We ran rev-vdW-DF2 on the reaction Ru(cymene)(chd)* → Ru(cyclo[C(C(CH3)2)CHCHC(CH3)CHCH])(chd)* + H* on Ru(0001) precovered with 7.5 O per nm² (1.59 nm² cell, chd: 1,3-cyclohexadiene, cymene: p-cymene) and found that its TS C···H distance (bond cleavage) is 1.74 Å, its modulus of the imaginary harmonic frequency of the transition structure on a rigid slab is 684 cm^-1, its net charge on the adsorbate at the saddle point (Bader partitioning) is 0.53 e and its change in forward activation energy on including zero-point energy is -0.20 eV.
We ran rev-vdW-DF2 on the reaction Rh(acac)(cod)* → Rh(cyclo[CCH2CH2CHCHCH2CH2CH])(acac)* + H* on Rh(211) precovered with 11.2 H per nm² (1.78 nm² cell, acac: acetylacetonate, cod: 1,5-cyclooctadiene) and found that its TS C···H distance (bond cleavage) is 1.43 Å, its modulus of the imaginary harmonic frequency of the transition structure on a rigid slab is 663 cm^-1, its net charge on the adsorbate at the saddle point (Bader partitioning) is -0.05 e and its change in forward activation energy on including zero-point energy is -0.07 eV.